| Formula | Space group | System | Theory | Remark | Result |
|---|---|---|---|---|---|
| HfO₂ (hafnium(IV) oxide) | Pca2₁ | carbon–yttrium complex (C_O–Y_Hf), lowest-energy configuration for each charge state | HSE06 | the supercell may bias an open shell's anisotropy; a charge isn't stable at this strain; not checked against measurements | change in defect formation energy at -2% biaxial strain in the (001) plane for charge state 0 774 meV; formation energy relative to the unstrained crystal at -1% strain under [100] uniaxial stress, defect charge 0 133 meV |
| rhombohedral perovskite lanthanum aluminium oxide | - | fluorine–magnesium complex (F_O–Mg_Al), lowest-energy configuration for each charge state | HSE06 | rough, as the host's stress is far from linear; the supercell may bias an open shell's anisotropy; it may have changed its form; a charge isn't stable at this strain; not checked against measurements | change in defect formation energy at -2% biaxial strain in the (001) plane for charge state +2, with the Fermi level at the VBM 602 meV |